Calculated properties

- HfVS4 (C2/m): PBE+D3(BJ) net magnetic moment 0.17 μB per atom
- alpha-Sr2VO4: DFT (PBE) net magnetic moment 0.12 μB per atom